First-principles data

Pb2SeTe, sheet by HSE06 (remark: doubtful) => ionization potential 4.64 eV
Se1 Sn2 Te1, free-standing 2D crystal, in-plane strain: +1%, biaxial by LDA => ionization potential 4.67 eV
Zr3TeSeS4, sheet by rSCAN => ionization potential 6.21 eV
Ge2SeTe, sheet by LDA (remark: doubtful) => ionization potential 4.34 eV
Hf1 S6 Sn2, free-standing 2D crystal, in-plane strain: +4.8%, biaxial by SCAN => ionization potential 7.07 eV
Bi1 Ge1 Sc1 Te4, free-standing 2D crystal, in-plane strain: +0.5%, biaxial by LDA (remark: doubtful) => ionization potential 5.97 eV
Ge1 S3 Sn1, free-standing 2D crystal, in-plane strain: +1%, biaxial by SCAN => ionization potential 6.05 eV
PbI2, sheet, +1% biaxial strain in its plane by r²SCAN => ionization potential 6.75 eV
Pt2SSe3, sheet by r²SCAN (remark: doubtful) => ionization potential 6.25 eV
Sb2S3, sheet, +1.6% uniaxial strain along a shortest lattice vector, other dimensions held by TPSS => ionization potential 5.59 eV
Ag1 Bi1 Sb2 Se6, free-standing 2D crystal by LDA (remark: doubtful) => ionization potential 5.47 eV
S3 Sb4 Se3, free-standing 2D crystal, in-plane strain: +4%, biaxial by PBEsol (remark: doubtful) => ionization potential 5.66 eV